- tetragonal La₂Ni₄AgP₃ in P4̄m2: r²SCAN distance between the nearest nickel and phosphorus atoms 2.26 Å, distance between the nearest nickel and silver atoms 2.44 Å, distance between the nearest lanthanum and nickel atoms 3.07 Å
- cubic Tl₂CrI₆ in Fm3̄m: r2SCAN+U+rVV10 distance between the nearest chromium and iodine atoms 2.70 Å, distance between the nearest thallium and iodine atoms 3.87 Å
- tetragonal Sr₃Zn₂ in P4/mbm: r²SCAN NN Zn–Zn separation 2.56 Å, distance between the nearest strontium and zinc atoms 3.39 Å
- triclinic Mn₅In₃O₁₂ in P1: r2SCAN+U distance between the nearest manganese and oxygen atoms 1.92 Å, distance between the nearest indium and oxygen atoms 2.12 Å